First-principles data

| formula | space group | system | theory | remark | isotropic ²⁹Si hyperfine parameter A_iso [MHz] | ²⁹Si anisotropic hyperfine parameter b (with A∥ = a + 2b) [MHz] |
|---|---|---|---|---|---|---|
| 4H-SiC | P63mc | S on C's site next to S on C's site, 4H polytype, charge +1, spin 1/2, on the hexagonal site of C and the quasi-cubic site of C, about Cs symmetry, nucleus: Si with 4 C at 1.88 to 1.89 Å, 2.73 Å from the atom with the most spin, mean of 2 alike | hybrid DFT (HSE06) | the isotropic part lacks core polarization | -21.9 | -1.40 |
| Si2N2O | Cmc21 | Cr on Si's site, charge -2, spin 2, about C1 symmetry, nucleus: Si with 1 O at 1.64 Å and 3 N at 1.65 to 1.74 Å, 2.97 Å from the atom with the most spin | hybrid DFT (HSE06) | the isotropic part lacks core polarization | -5.03 | -0.50 |
| silicon-I | - | Au_Si-Te_Si pair, charge +1, spin 1, about C3v symmetry, nucleus: Si with 4 Si at 2.35 to 2.36 Å, 7.71 Å from the atom with the most spin, mean of 6 alike | r2SCAN on HSE06 geometries | the ground state is unsure; the isotropic part lacks core polarization | -4.43 | -1.11 |
| beta-silicon nitride | P63/m, hexagonal | Os_Si, charge +2, spin 1, about Cs symmetry, nucleus: Si with 4 N at 1.70 to 1.79 Å, 3.17 Å from the atom with the most spin | r2SCAN on HSE06 geometries | the ground state is unsure; the isotropic part lacks core polarization | -3.30 | -0.91 |
| zinc-blende SiGe | F-43m | interstitial Mn, an ordered alloy, charge +1, spin 2, about C3v symmetry, nucleus: Si with 4 Ge at 2.39 to 2.46 Å and 1 Mn at 2.52 Å, 2.52 Å from the atom with the most spin, mean of 3 alike | PBEsol on HSE06 geometries | the isotropic part lacks core polarization | 4.33 | 1.11 |
| α-quartz silicon dioxide | - | B_Si-K_i pair, charge +1, spin 1/2, about C1 symmetry, nucleus: Si with 4 O at 1.59 to 1.65 Å, 1.65 Å from the atom with the most spin | hybrid DFT (HSE06) | the isotropic part lacks core polarization | 35.4 | -0.89 |